DFT results

MgHgSe2 (P3m1), on the lattice of MgHgS2 / DD-RSH-CAM / calculated bandgap energy: 1.70 eV
La2TaNb3Ir4 (C222) / hybrid DFT (HSE06) / calculated bandgap energy: 0.00 eV
MgY2O4 (Cmce) / DD-PBE0 / calculated bandgap energy: 6.45 eV
PtPbSbO6 (P312) / optB88-vdW / calculated bandgap energy: 0.00 eV
Al3P2Sb (Cm), on the lattice of Ga3P2Sb / hybrid DFT (HSE06) / calculated bandgap energy: 1.19 eV
Sc2AlN3 (I4/mmm) / GW (G0W0 from r2SCAN) / calculated bandgap energy: 1.39 eV
rock-salt indium monophosphide, -0.75% uniaxial strain along [111] / M06-SX / calculated bandgap energy: 0.00 eV [expt.: unstrained InP (phase not stated): band gap 1.35 eV (direct, approximate)]
MgAl4As4Se (R3m) / hybrid DFT (HSE06) / calculated bandgap energy: 2.07 eV
Hf3NbCN2 (I4mm) / HSEsol / calculated bandgap energy: 0.00 eV
Sc3C2 (P-3m1) / AM05 / calculated bandgap energy: 0.00 eV
Pb3HgSTe3 (Amm2) / PBEsol0 / calculated bandgap energy: 1.55 eV
Sc3InN4 (Pmmm), +2.4% biaxial strain in the (010) plane, other dimensions held / DFT (r2SCAN) / calculated bandgap energy: 1.09 eV
CdZnO2 (I-42d) / r2SCAN+D3(BJ)-ATM / calculated bandgap energy: 0.35 eV
AuSn2Bi (C2/m) / DFT (r2SCAN) / calculated bandgap energy: 0.00 eV
β-cristobalite-type germanium(IV) oxide (I-42d), +2.4% uniaxial strain along [001] / hybrid DFT (HSE06) / calculated bandgap energy: 5.82 eV [expt.: unstrained GeO2 (rutile, P42/mnm): band gap 4.68 eV]
CrRu2Zn (Fm-3m), at 10 GPa / HISS / calculated bandgap energy: 0.00 eV